crystal	symmetry	case	method	remark	result
CuAlSeTe	Cc, #9	-	MS2	-	direction-averaged hole mass m_h (harmonic mean) 0.358 mₑ
cobalt nickel germanide CoNiGe₄	Fmmm, #69	substitutional Sn impurity at the Ge site (Sn_Ge), sublattice concentration 1/16	HSE06	-	substitution energy E_sub 0.36 eV
cadmium mercury telluride CdHgTe₂	Pnma, #62	-	PET-OMAD-S (machine-learned potential)	-	V/N 40.4 Å³ per atom
In₃Ga₂P₄Sb	R3m, #160	-	r²SCAN+SOC	-	formation energy from the elements -0.31 eV per atom
Zr2Pt2Ga	C2/c	(100) surface, 13.3 Å film	HSE06	doubtful: it includes the strain energy of another functional's geometry	γ_surf 2.00 J m⁻²
intermetallic MnRh₄NiGa₂	P4/mmm, #123	neutral vacancy on the Ni sublattice (V_Ni), supercell of 32 atoms	r2SCAN	-	density of electronic states g(E) within roughly 0.4 eV on either side of the Fermi level 0.604 states/eV per atom; near-E_F spin polarization 21.26 %; M_tot per cell 23.74 μ_B; largest local spin magnetic moment μ_spin 3.888 μ_B
Ca₄H₇F	P-43m, #215	-	HSE06	-	density 1.929 g/cc; mean nearest-neighbor separation 2.351 angstrom; unit-cell parameter a 5.434 angstrom; average distance between F and its 4 nearest neighbours 2.348 angstrom; average distance between H and its 4 nearest neighbours 2.354 angstrom
Hf6Zr2CN7	Pmmm	neutral Zr vacancy (next to 2 C and 4 N), 32-atom cell	r²SCAN+SOC	-	density of electronic states g(E) within roughly 0.4 eV on either side of the Fermi level 0.232 states/eV per atom
intermetallic Ta₂NbW₂Mo₄	C2/m, #12	-	SCAN+rVV10	doubtful: it includes the strain energy of another functional's geometry	formation energy from the elements -0.14 eV per atom
zinc lead sulfide ZnPb₃S₄	Pm-3m, #221	-	PBEsol	-	formation energy from the elements -0.43 eV per atom
Mn2V2Cr3Ru	Pmmm	-	PBEsol+SOC	doubtful	total magnetic moment per atom 0.22 Bohr magnetons per atom
TaMoSi₂C₄	P3m1, #156	-	TM	-	theoretical band-gap energy 0.00 eV
intermetallic CsRbMg₂Bi₂	P4mm, #99	-	PBEsol	-	theoretical widest band gap in the vicinity of the Fermi level 0.429 eV; theoretical energy separation between the highest filled and lowest empty states 0.429 eV
intermetallic Nb₆Mo₅Al	Immm, #71	(001)-oriented surface, 6.8-Å-thick slab	PBEsol	-	workfunction 4.89 eV
thallium zirconium fluoride Tl₂ZrF₆	P-3m1, #164	(10-10)-oriented surface, 5.3-Å-thick slab	PBEsol	-	γ_surf 0.13 J m⁻²
cesium potassium hydride Cs₄KH₅	R-3m, #166	-	PET-OMat-S (machine-learned potential)	-	lowest optical phonon frequency at Γ (imaginary shown as negative) 24.09 1/cm
intermetallic Pt₄AuZn₁₀	C2/m, #12	neutral Au-on-Pt antisite defect (Au_Pt) (site 1 of 2), 45-atom cell, μ_i = μ_i(pure element)	PBEsol	-	formation enthalpy 0.55 eV
intermetallic Mg₃Y₃PtPd₂	P31m, #157	-	r2SCAN	-	unit-cell parameter a 7.378 angstrom; c lattice constant 4.114 angstrom
intermetallic HfTiMnRh	P4mm, #99	(110)-oriented surface, 6.5-Å-thick slab	PBEsol	-	total magnetic moment per atom 0.28 Bohr magnetons per atom
Nb₂CSTe	P3m1, #156	2D sheet, layer count 2	HSE06+D3(BJ)	-	theoretical band-gap energy 0.00 eV
A15 Ta3Au	Pm-3n	-	r²SCAN+rVV10	-	density of electronic states g(E) within roughly 0.4 eV on either side of the Fermi level 1.069 states/eV per atom
CsGaS3	P21/c	In substituting for Ga, 1 in 8	HSE06	doubtful: it includes the strain energy of another functional's geometry	substitution energy E_sub 0.62 eV
Ga5AlAs2Sb4	Pmm2	neutral H interstitial, 24-atom cell	HSE06	-	theoretical widest band gap in the vicinity of the Fermi level 0.568 eV; theoretical energy separation between the highest filled and lowest empty states 0.000 eV
W₂MoS₅Te	P3m1, #156	substitutional P impurity at the S site (P_S) (site 2 of 5), sublattice concentration 1/20	HSE06+D3(BJ)	doubtful: it includes the strain energy of another functional's geometry	substitution energy E_sub 1.77 eV
CaLa4Te5	I4/m	neutral Te interstitial, 30-atom cell, from the pure elements	HSE06	doubtful: it includes the strain energy of another functional's geometry	formation enthalpy 1.41 eV
Si₇C₄Ge₃	R3, #146	substitutional N impurity at the C site (N_C) (site 2 of 2), 6.25% N-doped	r2SCAN	-	unit-cell parameter a 9.046 angstrom; c lattice constant 8.411 angstrom; average nearest-neighbor distance at the 4-coordinate dopant site 1.976 angstrom; lattice volume change on a per-atom basis -0.361 %
Bi₂SeO₆	Ccce, #68	(110)-oriented surface, 10.7-Å-thick slab	r2SCAN	-	theoretical lowest direct bandgap 3.210 eV
intermetallic La₃LuCo₂Sn₅	Cm, #8	-	r2SCAN	-	density 7.829 g/cc; mean nearest-neighbor separation 2.810 angstrom; unit-cell parameter a 14.24 angstrom; cell parameter along the b axis 4.529 angstrom; c lattice constant 11.00 angstrom; β (conventional cell) 128.8 degrees
hafnium telluride HfTe₂	R-3m, #166	2D sheet, layer count 3	HSE06+D3(BJ)	-	workfunction 4.80 eV
zirconium iron silicide Zr₂FeSi₂	P4/mbm, #127	-	PET-OMat-S (machine-learned potential)	without LO-TO splitting	top zone-centre optical mode 424 1/cm
Ca3Sn	P63/mmc	-	r2SCAN	-	unit-cell parameter a 7.164 angstrom; c lattice constant 5.607 angstrom
palladium telluride Pd₁₃Te₃	Fd-3m, #227	substitutional P impurity at the Te site (P_Te) (site 1 of 2), sublattice concentration 1/6	PBEsol	-	substitution energy E_sub -0.86 eV